First-principles data

Zr₄GaC₃ (P6₃/mmc, No. 194) / r2SCAN / spin polarisation of the current, negative for the minority spin 0.00 % / lowest plasma frequency of any direction 1.17 eV / highest plasma frequency of any direction 3.73 eV / resistivity times mean free path 29.1 10⁻¹⁶ Ω m² / resistivity times mean free path, along the best axis 20.5 10⁻¹⁶ Ω m² / resistivity times mean free path, along the worst axis 177.9 10⁻¹⁶ Ω m²
CsPd4Sb12 (Im-3) / r2SCAN / spin polarisation of the current, negative for the minority spin 0.00 % / lowest plasma frequency of any direction 3.71 eV / highest plasma frequency of any direction 3.71 eV / resistivity times mean free path 19.4 10⁻¹⁶ Ω m² / resistivity times mean free path, along the best axis 19.4 10⁻¹⁶ Ω m² / resistivity times mean free path, along the worst axis 19.4 10⁻¹⁶ Ω m²
Ag₂Au₃ (P4/m, No. 83) / r²SCAN+rVV10 / spin polarisation of the current, negative for the minority spin 0.00 % / root-mean-square Fermi velocity 12.37 10⁵ m/s / lowest plasma frequency of any direction 7.72 eV / resistivity times mean free path 10.4 10⁻¹⁶ Ω m² / resistivity times mean free path, along the best axis 10.2 10⁻¹⁶ Ω m² / resistivity times mean free path, along the worst axis 10.9 10⁻¹⁶ Ω m²
Ti₃NbC₄ (Cmmm, No. 65) / r2SCAN / spin polarisation of the current, negative for the minority spin 0.00 % / lowest plasma frequency of any direction 5.11 eV / highest plasma frequency of any direction 5.19 eV / resistivity times mean free path 12.6 10⁻¹⁶ Ω m² / resistivity times mean free path, along the best axis 12.5 10⁻¹⁶ Ω m² / resistivity times mean free path, along the worst axis 12.8 10⁻¹⁶ Ω m²